formula; symmetry; system; method; remark; γ_surf [J/m2]; experiment
trigonal TiHf2C3; No. 164; (10-10) slab, t_film = 11.1 Å; PBE; doubtful: it includes the strain energy of another functional's geometry; 3.88; -
6R-calcium disilicide; -; (11-20) slab, t_film = 5.8 Å; PET-OMat-S (machine-learned potential); -; 0.75; -
MgPb; C2/m; (100) surface, 5.5 Å film; LDA; doubtful: it includes the strain energy of another functional's geometry; 0.50; -
wurtzite gallium phosphide; -; (11-20) slab, t_film = 7.7 Å; optB88-vdW; doubtful: it includes the strain energy of another functional's geometry; 0.84; GaP (F-43m): surface energy = 1.5 J/m² (single crystal, (110) face, indentation bend fracture)
Mg4Ni3; C2/m; (110) surface, 11.4 Å film; r2SCAN+rVV10; doubtful: it includes the strain energy of another functional's geometry; 1.30; -
TiNi martensite; -; (010) slab, t_film = 11.9 Å; PET-OMat-S (machine-learned potential); -; 2.05; -
orthorhombic Ga2In3P3As2; No. 44; (010) slab, t_film = 6.1 Å; SevenNet-0 (machine-learned potential); -; 0.53; -
Co3Pd4; C2/m; (100) surface, 15.7 Å film; LDA; -; 2.18; -
cubic Ru3Ta; No. 221; (111) slab, t_film = 8.9 Å; PBE; doubtful: it includes the strain energy of another functional's geometry; 2.28; -
hexagonal close-packed lutetium; -; (0001) slab, t_film = 16.1 Å; PBE; -; 1.17; -
Sn3CGe2; P3m1; (11-20) surface, 6.1 Å film; PBE; doubtful: it includes the strain energy of another functional's geometry; 0.28; -
AlB2-type molybdenum diboride; -; (10-11) slab, t_film = 4.1 Å; PET-OMat-S (machine-learned potential); -; 1.40; -
trigonal Sn2CuAu; No. 164; (11-20) slab, t_film = 4.2 Å; PBEsol; -; 0.83; -
tetragonal gallium tantalate; No. 141; (110) slab, t_film = 9.1 Å; PET-MAD-S 1.6 (machine-learned potential); -; 1.21; -
TiMo; Cmme; (010) surface, 6.8 Å film; PET-OMat-S (machine-learned potential); -; 2.10; -
tetragonal ZnZr2; No. 139; (100) slab, t_film = 4.9 Å; PET-MAD-S 1.6 (machine-learned potential); -; 1.87; -